According to LDA, the (100) face of Ag₂Al₂Sr [I4/mmm, tetragonal] (6.5 Å film) has a work function of 3.61 eV.
At the AM05 level, Sn on the Al site (site 1 of 4) in Al₂AsGaSb₂ [P3m1, trigonal] (1 in 16) (remark: doubtful: the moment doesn't fit the electron count, so bands are partly filled on this k-mesh) shows a net spin moment of the cell of 0.557 μB and a largest spin moment on one atom of 0.091 μB.
At the LDA level, the (010) face of Ba₂HPPd [P2₁/m, monoclinic] (6.6 Å film) (remark: doubtful: it includes the strain energy of another functional's geometry) shows a surface energy of 0.66 J/m2.
At the AM05 level, Pb on the Nb site in Al₂CNb₃ [P4₁32, cubic] (1 in 24) (remark: doubtful: it includes the strain energy of another functional's geometry) shows a substitution energy of 4.39 eV.
At the r²SCAN level, Si on the Al site (site 3 of 5) in Al₇MgSr₂ [P4̄m2, tetragonal] (1 in 28) shows a lattice constant a of 4.464 Å, a lattice constant c of 11.41 Å, a mean distance from the doped site to its 4 nearest neighbours of 2.633 Å and a change in volume per atom of -0.329 %.
At the TM level, N substituting for C in Hf2PbC [P63/mmc] (1 in 8) shows a density of states within about 0.4 eV of the Fermi level of 0.389 states/eV per atom.
According to SG4, a neutral S-on-Sb antisite in Bi₂S₃Sb₂ [R3̄m, rhombohedral] (28-atom cell, from the pure elements) (remark: doubtful: it includes the strain energy of another functional's geometry) has a defect formation energy of 0.07 eV.
At the EAM (force field) level, the (101̄0) face of CoFe₂ [P3̄m1, trigonal] (13.7 Å film) shows a surface energy of 1.94 J/m2.
According to TASK, the (110) face of Br₄CaLi₂ [C2/m, monoclinic] (4.0 Å film) has an electron affinity of 0.69 eV.
According to PET-MAD-S 1.6 (machine-learned potential), B on the C site in CNNbTa [P3m1, trigonal] (1 in 9) has a substitution energy of 1.07 eV.
At the PBEsol+DMFT level, the (110) surface of Pt2Ni3 [I4/mmm] (7.6 Å film) shows a largest lasting moment of a d shell in the paramagnet of 0.681 μB, a largest instantaneous moment of a d shell of 1.058 μB and a mass enhancement of the quasiparticles of 2.362.
According to r²SCAN, Cu on the Co site (next to 12 Co) in Co₇Pt [Fm3̄m, cubic] (1 in 28) has a density of states within about 0.4 eV of the Fermi level of 0.819 states/eV per atom, a spin polarisation near the Fermi level of -69.93 %, a net spin moment of the cell of 52.87 μB and a largest spin moment on one atom of 2.007 μB.
According to HSE06, Ti5In3 [Cmmm] has a density of states within about 0.4 eV of the Fermi level of 0.741 states/eV per atom.
Measurements on undoped LiYF4 (scheelite, I41/a) find a band gap of 10.0 eV. At the GW (G0W0@r2SCAN) level, a neutral Li-on-Y antisite in scheelite YLF (24-atom cell) (remark: doubtful: the cell, or its vacuum, may be too small for this result) shows a computed widest gap near the Fermi level of 5.737 eV and a computed gap between filled and empty levels of 4.663 eV.
Experimentally, Ag2HgS4Sn (Pmn21) has a band gap of 1.32 eV (wurtzite-stannite). According to HSE06, wurtzite-stannite Ag₂HgS₄Sn has a computed band gap of 1.07 eV.
At the vdW-DF3-opt1 level, S on the N site (site 1 of 5) in Al₅AsInN₅ [P3m1, trigonal] (1 in 15) (remark: doubtful: it includes the strain energy of another functional's geometry) shows a substitution energy of 1.96 eV.
At the PBEsol level, O on the As site (site 4 of 4) in Al₂As₃Ga₂P [Cm, monoclinic] (1 in 12) (remark: doubtful) shows a net spin moment of the cell of 0.107 μB and a largest spin moment on one atom of 0.017 μB.
According to SCAN, the (100) face of AsHLi₂Sr [Cmcm, orthorhombic] (6.3 Å film) has an electron affinity of 2.32 eV.
At the r2SCAN+D3(BJ) level, the (112̄0) face of BeMgTe₃Zn [P3m1, trigonal] (4.2 Å film) shows an electron affinity of 3.35 eV.
At the r²SCAN level, the (010) face of AgAuS₂ [C2/m, monoclinic] (3.6 Å film) shows a surface energy of 0.58 J/m2.
According to PBEsol, Nb₃Pt₂V₃ [R32, rhombohedral] has an elastic constant C33 of 316.5 GPa, an elastic constant C44 of 112.0 GPa, a Poisson's ratio (Hill average) of 0.322, a longitudinal speed of sound in a polycrystal of 5.583 km/s, a transverse speed of sound in a polycrystal of 2.862 km/s and an elastic Debye temperature of 385.1 K.
At the PBEsol level, Mn substituting for Pt (next to 8 Al, 1 Cu, 1 Ni and 4 Pt) in Pt2Ni3CuAl6 [Amm2] (1 in 4) shows a density of states within about 0.4 eV of the Fermi level of 0.348 states/eV per atom.
At the PBEsol level, GePb₄Se₅ [I4, tetragonal] shows an energy of formation of -0.46 eV/atom.
According to optPBE-vdW, a neutral missing Cr atom (site 2 of 2) in CaCr₂O₈Sr [I4̄m2, tetragonal] (36-atom cell) has a net spin moment of the cell of 5.997 μB and a largest spin moment on one atom of 1.213 μB.